First-principles data

Within DFT-PBEsol, Sc3Co2PdAg3Zn3 (Imm2, No. 44) is found to have a V/N of 15 Å³/atom. Within DFT (LDA), NiAlSb (F-43m) is found to have a V/N of 17 Å³/atom. the iron germanide Fe5Ge (Cmmm, No. 65) was studied in DFT-HSE06, where its V/N equals 13 Å³/atom. the rubidium lithium antimonide RbLi2Sb (R-3m, No. 166) was studied in MACE-MPA-0+D3(BJ) (machine-learned potential), where its V/N equals 28 Å³/atom. Within DFT-r2SCAN, Cd5ZnTe6 (P3m1) is found to have a V/N of 34 Å³/atom. MgGaNO (Pca21, No. 29) was studied in DFT-r2SCAN, where its V/N equals 12 Å³/atom. Within AM05, the lanthanum copper nitride LaCuN (P4/nmm, No. 129) is found to have a V/N of 16 Å³/atom. Within vdW-DF2, TiTaCu intermetallic (P4/nmm, No. 129) is found to have a V/N of 17 Å³/atom.